Computed values

When MgZnF4 (Cmmm) is calculated with LDA (remark: doubtful), the lowest optical phonon at the zone centre (negative if imaginary) is 57.36 cm⁻¹.
When inverse perovskite Sc<sub>3</sub>InN (biaxially strained by -3% in the (001) plane) is calculated with PET-MAD-S 1.6 (machine-learned potential), the lowest optical phonon at the zone centre (negative if imaginary) is 158.2 cm⁻¹.
When tetragonal Sr<sub>2</sub>TiNbO<sub>6</sub> (P4/mmm, tetragonal) is calculated with MACE-MPA-0 (machine-learned potential), the lowest optical phonon at the zone centre (negative if imaginary) is 72.76 cm⁻¹.
We ran PET-MAD-S 1.6 (machine-learned potential) on orthorhombic YGaS<sub>2</sub>H<sub>2</sub> (Pmm2, orthorhombic) and found that its lowest optical phonon at the zone centre (negative if imaginary) is -619.0 cm⁻¹.
When monoclinic Zr<sub>3</sub>TaS<sub>8</sub> (P2/m, monoclinic) is calculated with GFN1-xTB (tight binding) (remark: doubtful: it relaxed to a cell whose proportions differ from the given one's by over 8%), the lowest optical phonon at the zone centre (negative if imaginary) is 32.95 cm⁻¹.
We ran PBEsol on Si2SnGeO8 (Cmm2) and found that its lowest optical phonon at the zone centre (negative if imaginary) is 164.7 cm⁻¹, its mean electronic relative permittivity is 3.992 and its long-wavelength refractive index (mean over directions) is 1.998.
We ran SevenNet-l3i5 (machine-learned potential) on trigonal PbGe<sub>2</sub>SiO<sub>8</sub> (P3, trigonal) and found that its lowest optical phonon at the zone centre (negative if imaginary) is -90.58 cm⁻¹.
We ran LDA on a sheet of GeSb<sub>2</sub>S<sub>4</sub> and found that its lowest optical phonon at the zone centre (negative if imaginary) is 47.49 cm⁻¹.
We ran GFN1-xTB (tight binding) on Ti6AlN7 (C2/m) and found that its lowest optical phonon at the zone centre (negative if imaginary) is 168.6 cm⁻¹.
When ThCr2Si2-type LaCo<sub>2</sub>Si<sub>2</sub> is calculated with PBE, the lowest optical phonon at the zone centre (negative if imaginary) is 148.0 cm⁻¹.
When tetragonal ZrPb<sub>4</sub>Ge<sub>5</sub> (I-4, tetragonal) is calculated with PET-OMat-S (machine-learned potential), the lowest optical phonon at the zone centre (negative if imaginary) is 23.77 cm⁻¹.
We ran PBEsol on cubic AlGa<sub>3</sub>P<sub>4</sub> (P-43m, cubic) (lattice parameters set to AlIn<sub>3</sub>P<sub>4</sub> values) and found that its lowest optical phonon at the zone centre (negative if imaginary) is 103.9 cm⁻¹.
When cubic Cd<sub>4</sub>TeS<sub>3</sub> (P-43m, cubic) is calculated with r2SCAN, the lowest optical phonon at the zone centre (negative if imaginary) is 46.22 cm⁻¹.
When tetragonal Sr<sub>2</sub>TiSnO<sub>6</sub> (P4/mmm, tetragonal) (under 9 GPa) is calculated with PBEsol, the lowest optical phonon at the zone centre (negative if imaginary) is -137.7 cm⁻¹.
When ReNi2Zn (Pmmm) is calculated with PBE, the lowest optical phonon at the zone centre (negative if imaginary) is 93.18 cm⁻¹.
We ran PBE on TaNb3N4 (Pmm2) and found that its lowest optical phonon at the zone centre (negative if imaginary) is 170.8 cm⁻¹.
We ran SevenNet-l3i5 (machine-learned potential) on orthorhombic ScInAlN<sub>3</sub> (Imm2, orthorhombic) and found that its lowest optical phonon at the zone centre (negative if imaginary) is -132.4 cm⁻¹.
When WN2 (P63/mmc) is calculated with PBEsol, the lowest optical phonon at the zone centre (negative if imaginary) is 122.8 cm⁻¹, the mean electronic relative permittivity is 13.85 and the long-wavelength refractive index (mean over directions) is 3.722.
When IrCoAl2 (Fm-3m) is calculated with SevenNet-0 (machine-learned potential), the lowest optical phonon at the zone centre (negative if imaginary) is 91.96 cm⁻¹.
We ran GFN1-xTB (tight binding) on hexagonal WMoS<sub>4</sub> (P-6m2, hexagonal) (biaxially strained by -1% in the (0001) plane) (remark: doubtful: it relaxed to a cell whose proportions differ from the given one's by over 8%) and found that its lowest optical phonon at the zone centre (negative if imaginary) is 23.95 cm⁻¹.
When trigonal Hg<sub>3</sub>S<sub>2</sub>Te (P3m1, trigonal) is calculated with Stillinger-Weber (force field), the lowest optical phonon at the zone centre (negative if imaginary) is 37.25 cm⁻¹.
We ran PBEsol on tetragonal CdHgS<sub>2</sub> (P-4m2, tetragonal) ([110], [001] shear strain component = +6.75%) and found that its lowest optical phonon at the zone centre (negative if imaginary) is 34.77 cm⁻¹.
We ran r2SCAN on a sheet of GeSb2SeTe3 (+4% biaxial strain in its plane) and found that its lowest optical phonon at the zone centre (negative if imaginary) is 25.85 cm⁻¹.
We ran GFN1-xTB (tight binding) on trigonal NbS<sub>2</sub> (niobium disulfide) (P-3m1, trigonal) (biaxially strained by +3% in the (0001) plane) and found that its lowest optical phonon at the zone centre (negative if imaginary) is 113.5 cm⁻¹.